First-principles data

O_i defect in amorphous In-Ga-Zn oxide, cation ratio In:Ga:Zn = 1:3:6 (charge 0, as a peroxide ion, with O bonded to Ga at 1.92 Å, Zn at 2.13 Å, Zn at 2.19 Å, and O bonded to Zn at 2.08 Å, Ga at 2.08 Å) was studied in r2SCAN meta-GGA (remark: a learned potential made the glass), where its length of the O-O bond equals 1.515 Å, its wavenumber of the highest harmonic normal mode of the defect in a frozen host equals 790 cm-1 and its average Bader effective charge of the O in question equals -0.73 e.
Within r2SCAN meta-GGA, a-In-Zn-O (In:Zn = 5:1) containing an O_i defect (charge 0, as a peroxide ion, with O bonded to In at 2.26 Å, In at 2.33 Å, and O bonded to Zn at 2.06 Å, In at 2.29 Å, In at 2.36 Å) (remark: a learned potential made the glass) is found to have a length of the O-O bond of 1.488 Å, a wavenumber of the highest harmonic normal mode of the defect in a frozen host of 829 cm-1 and an average Bader effective charge of the O in question of -0.71 e.
O_i defect in amorphous In-Ga-Zn oxide, cation ratio In:Ga:Zn = 1:1:2 (charge 0, as a peroxide ion, with O bonded to Zn at 1.98 Å, In at 2.30 Å, In at 2.33 Å, and O bonded to Zn at 2.05 Å, Zn at 2.30 Å) was studied in r2SCAN meta-GGA (remark: a learned potential made the glass; the holes would rather be in the valence band), where its length of the O-O bond equals 1.490 Å, its wavenumber of the highest harmonic normal mode of the defect in a frozen host equals 853 cm-1 and its average Bader effective charge of the O in question equals -0.71 e.
interstitial molecular O₂ in amorphous In-Ga-Zn-O with In:Ga:Zn of 2:1:3 (charge -2, as a peroxide ion, with O bonded to Zn at 1.99 Å, Zn at 2.05 Å, and O bonded to Zn at 2.07 Å, Zn at 2.11 Å, In at 2.20 Å) was studied in r2SCAN meta-GGA (remark: a learned potential made the glass), where its length of the O-O bond equals 1.484 Å, its wavenumber of the highest harmonic normal mode of the defect in a frozen host equals 863 cm-1 and its average Bader effective charge of the O in question equals -0.71 e.
Within r2SCAN meta-GGA, self-trapped holes (a peroxide at charge +2) in amorphous InGaZnO4 of low density (4.75 g/cm³) (charge +2, as a peroxide ion, with O bonded to In at 2.11 Å, Zn at 2.23 Å, and O bonded to Zn at 1.92 Å, Zn at 2.08 Å) (remark: a learned potential made the glass; the holes would rather be in the valence band) is found to have a length of the O-O bond of 1.511 Å, a wavenumber of the highest harmonic normal mode of the defect in a frozen host of 842 cm-1 and an average Bader effective charge of the O in question of -0.69 e.
Within r2SCAN meta-GGA, interstitial O₂ in a-Ga₂O₃ (charge state 0, triplet O₂, neither O atom bonded to a metal) (remark: a learned potential made the glass) is found to have a length of the O-O bond of 1.216 Å, a wavenumber of the highest harmonic normal mode of the defect in a frozen host of 1509 cm-1 and an average Bader effective charge of the O in question of -0.07 e.
Within r2SCAN meta-GGA, interstitial molecular O₂ in amorphous In-Ga-Zn-O with In:Ga:Zn of 5:1:3 (charge -1, as a superoxide ion, with O bonded to In at 2.27 Å, In at 2.35 Å, and O bonded to Zn at 2.11 Å, Zn at 2.29 Å) (remark: a learned potential made the glass) is found to have a length of the O-O bond of 1.337 Å, a wavenumber of the highest harmonic normal mode of the defect in a frozen host of 1119 cm-1 and an average Bader effective charge of the O in question of -0.42 e.
interstitial O in amorphous Ga-Zn oxide (Ga:Zn = 1:5) (charge 0, as a peroxide ion, with O bonded to Ga at 1.94 Å, Zn at 2.05 Å, Zn at 2.23 Å, and O bonded to Zn at 1.97 Å, Zn at 2.14 Å) was studied in r2SCAN meta-GGA (remark: a learned potential made the glass), where its length of the O-O bond equals 1.503 Å, its wavenumber of the highest harmonic normal mode of the defect in a frozen host equals 849 cm-1 and its average Bader effective charge of the O in question equals -0.72 e.
Within r2SCAN meta-GGA, interstitial molecular O₂ in amorphous In-Ga-Zn-O with In:Ga:Zn of 2:1:1 (charge -1, as a superoxide ion, with O bonded to In at 2.34 Å, In at 2.56 Å, and O bonded to In at 2.23 Å) (remark: a learned potential made the glass) is found to have a length of the O-O bond of 1.333 Å, a wavenumber of the highest harmonic normal mode of the defect in a frozen host of 1110 cm-1 and an average Bader effective charge of the O in question of -0.41 e.
Within r2SCAN meta-GGA, interstitial molecular O₂ in amorphous In-Ga-Zn-O with In:Ga:Zn of 1:1:4 (charge -1, as a superoxide ion, with O bonded to Ga at 2.16 Å, Zn at 2.25 Å, and O bonded to Zn at 2.29 Å, In at 2.38 Å) (remark: a learned potential made the glass) is found to have a length of the O-O bond of 1.330 Å, a wavenumber of the highest harmonic normal mode of the defect in a frozen host of 1156 cm-1 and an average Bader effective charge of the O in question of -0.41 e.
a single O₂ molecule in an interstitial position in amorphous 1:2 Ga-Zn oxide (charge -1, as a superoxide ion, with O bonded to Zn at 2.04 Å, Zn at 2.18 Å, and O bonded to no metal) was studied in r2SCAN meta-GGA (remark: a learned potential made the glass), where its length of the O-O bond equals 1.334 Å, its wavenumber of the highest harmonic normal mode of the defect in a frozen host equals 1138 cm-1 and its average Bader effective charge of the O in question equals -0.40 e.
Within r2SCAN meta-GGA, a single O₂ molecule in an interstitial position in amorphous 2:1 In-Ga oxide (charge 0, as a triplet O2 molecule, with O bonded to In at 2.46 Å, and O bonded to no metal) (remark: a learned potential made the glass) is found to have a length of the O-O bond of 1.216 Å, a wavenumber of the highest harmonic normal mode of the defect in a frozen host of 1496 cm-1 and an average Bader effective charge of the O in question of -0.11 e.
a-In-Ga-O (In:Ga = 3:1) containing an O_i defect (charge 0, as a peroxide ion, with O bonded to Ga at 1.90 Å, In at 2.24 Å, In at 2.45 Å, and O bonded to In at 2.18 Å, In at 2.28 Å) was studied in r2SCAN meta-GGA (remark: a learned potential made the glass), where its length of the O-O bond equals 1.463 Å, its wavenumber of the highest harmonic normal mode of the defect in a frozen host equals 923 cm-1 and its average Bader effective charge of the O in question equals -0.71 e.
Within r2SCAN meta-GGA, an interstitial O2 molecule in amorphous In-Ga-Zn oxide (In:Ga:Zn = 1:4:1) (charge -1, as a superoxide ion, with O bonded to In at 2.30 Å, and O bonded to Zn at 2.14 Å, Zn at 2.18 Å) (remark: a learned potential made the glass) is found to have a length of the O-O bond of 1.322 Å, a wavenumber of the highest harmonic normal mode of the defect in a frozen host of 1174 cm-1 and an average Bader effective charge of the O in question of -0.38 e.
Within r2SCAN meta-GGA, interstitial O in amorphous In-Ga-Zn oxide (In:Ga:Zn = 3:1:1) (charge 0, as a peroxide ion, with O bonded to In at 2.23 Å, In at 2.26 Å, and O bonded to In at 2.08 Å, Ga at 2.14 Å) (remark: a learned potential made the glass) is found to have a length of the O-O bond of 1.488 Å, a wavenumber of the highest harmonic normal mode of the defect in a frozen host of 874 cm-1 and an average Bader effective charge of the O in question of -0.71 e.